Computed values

At the r²SCAN level, monoclinic C2NO3Y6 (C2/m) shows an electrons per atom (filled shells, Y 4d) of 1.7, a band centre from the Fermi level (filled shells, Y 4d) of -3.54 eV, an electrons per atom (filled shells, C 2p) of 3.4, a band centre from the Fermi level (filled shells, C 2p) of -2.09 eV, an electrons per atom (filled shells, O 2p) of 4.9 and a band centre from the Fermi level (filled shells, O 2p) of -5.59 eV. According to r²SCAN+rVV10, monoclinic C14H8Mn2N2O10 (P2_1/c) has an elastic constant (C46) of -6.4 GPa. At the r²SCAN level, La4RhIr2 (C2/m) shows an elastic constant (C44) of 19.0 GPa, an elastic constant (C55) of 14.2 GPa, an elastic constant (C66) of 22.8 GPa, an elastic constant (C15) of -4.7 GPa, an elastic constant (C25) of -3.3 GPa and an elastic constant (C35) of -2.9 GPa. According to HSE, orthorhombic NiPdRhS4 (Imma) has a calculated band gap of 0.00 eV. According to r²SCAN, cubic CdNi4Y (F-43m) has a plasma frequency of 3.38 eV, a rms Fermi velocity of 3.60 ×10⁵ m/s, a resistivity times mean free path of 16.4 ×10⁻¹⁶ Ω m² and a spin polarisation of current of -30 %. According to r²SCAN, Ca2Pt4SnSi3 (P-4m2) has an electrons per atom (filled shells, Si 3p) of 3.0 and a band centre from the Fermi level (filled shells, Si 3p) of -4.06 eV. According to r²SCAN, La3ScIn4 (P4/mmm) has a width of hyperbolic range of 0.00 eV and a mean interband ε2 from 800 to 2500 nm of 40. According to r²SCAN, orthorhombic Ni8P2Si (Immm) has a reflectance (450 nm) of 47 %, a reflectance (550 nm) of 56 %, a reflectance (633 nm) of 62 % and a reflectance (650 nm) of 63 %. At the r²SCAN+rVV10 level, triclinic ordered RbSbSe1.5S0.5 (P1) shows an elastic constant (C45) of 5.4 GPa, an elastic constant (C46) of -0.8 GPa and an elastic constant (C56) of -0.7 GPa. At the r²SCAN level, rhombohedral Al9BaSr4 (R-3m) shows a unscreened plasma energy of free electrons of 3.05 eV, a least unscreened plasma energy over polarisations of 1.65 eV, a lowest plasmon of 11.63 eV, a sunlight absorbed by an opaque piece of 41 %, a daylight through a 10 nm film of 21 % and a width of hyperbolic range of 0.00 eV. At the r²SCAN level, tetragonal CrPd9Sb2 (P4/mmm) shows a states at the Fermi level per eV per atom of its element (Cr 3d) of 1.87, a states at the Fermi level per eV per atom of its element (Pd 4d) of 0.32, a states at the Fermi level per eV per atom of its element (Sb 5s) of 0.058 and a states at the Fermi level per eV per atom of its element (Sb 5p) of 0.29. According to r²SCAN, monoclinic La2RhSi2 (C2/m) has a resistivity times mean free path along worst axis of 31.8 ×10⁻¹⁶ Ω m². According to r²SCAN, tetragonal Ag2F11Sr (I4/mcm) has a mean Bader basin volume (Ag) of 10.3 Å³, a mean Bader basin volume (Sr) of 16.9 Å³ and a mean Bader basin volume (F) of 14.8 Å³. According to r²SCAN+rVV10, monoclinic ordered BaTe0.5Se2.5 (Cm) has an electron effective mass of 0.29 m_e. At the r²SCAN level, monoclinic Ca8InPd2 (C2/m) shows a quadrupole coupling size (In) of 23.5 MHz and a highest NQR line (In) of 3.60 MHz. At the r²SCAN+rVV10 level, rhombohedral CsS2Tm (R-3m) shows a mean Bader basin volume (Cs) of 34.0 Å³, a mean Bader basin volume (Tm) of 14.6 Å³ and a mean Bader basin volume (S) of 31.0 Å³.